Simulation summary

Within derived from HSE06, and from the study of a defect (r²SCAN, against HSE06's band edges, with one trapped carrier's self-interaction removed), the Mg_{Sc} defect in YSc3O6 (Ia-3, cubic) is found to have a ΔE between dopant acceptor level E_A and nearest band edge of 1.07 eV. Within GGA-PBEsol, the (010) face of LaV3O9 (Pna2_1, orthorhombic) is found to have an IP of 8.55 eV. Within r²SCAN, the (001) face of Fe3Ga2 (C2/m, monoclinic) is found to have a surface formation energy of 1.43 J/m2. Zn11SnTe8Se4 (P1) was studied in r²SCAN+rVV10, where its net magnetization equals 0.00 μB/atom. Within r²SCAN, ScCo4B4 (P4_2/nmc, tetragonal) is found to have a maximum local magnetic moment of 0.59 μ_B, a μ_0M_s of 0.00 T, a magnitude of the spin polarisation P at the Fermi energy of 0.00 % and an energy by which FM order is favored over the best competing order of -9 meV per magnetic atom. Within r²SCAN, α-Zn2V2O7 (C2/c) is found to have a shear modulus G of 32 GPa and a Young's modulus E of 82 GPa. Cs4Rb2C32Te9 (Pmm2, orthorhombic) was studied in r²SCAN+rVV10, where its V/N equals 21.1 Å^3/atom. Within HSEsol, Hf11MoN16 (P2, monoclinic) is found to have a V/N of 10.4 Å^3/atom. Within HSE, Bi2O3 (bismuth(III) oxide) (P1, triclinic) is found to have a computed electronic band gap E_g with SOC included of 2.85 eV. When Bi2O3 (α, monoclinic, P21/c) is measured, the band gap is 2.85 eV. Li2Pt3As (R-3m, rhombohedral) was studied in r²SCAN, where its V/N equals 16.2 Å^3/atom. Within r²SCAN+rVV10, the (21-34) face of NaSbSe2 (R-3m, rhombohedral) is found to have a surface formation energy of 0.35 J/m2. Within r²SCAN, Ca3SiO5 (tricalcium silicate) (P6_3mc, hexagonal) is found to have a shear modulus G of 56 GPa and a Young's modulus E of 142 GPa. In experiments on Ca3SiO5 (phase not stated), the Young's modulus is 135 GPa. The (01-15) face of BaCO3 (barium carbonate) (R3m, rhombohedral) was studied in r²SCAN+rVV10, where its surface formation energy equals 0.63 J/m2. Within r²SCAN, Sc3InO6 (Ia-3, cubic) is found to have a ρ of 4.70 g cm⁻³, a formation energy ΔE_cp relative to the most competing phases of 21 meV atom⁻¹ and a cohesive energy (E_coh) of 6.49 eV atom⁻¹. The (211) face of Cs2CaHgF6 (Fm-3m, cubic) was studied in r²SCAN+rVV10, where its surface formation energy equals 0.65 J/m2. NaLaYAl7C7 (P3m1, trigonal) was studied in r²SCAN, where its V/N equals 13.2 Å^3/atom.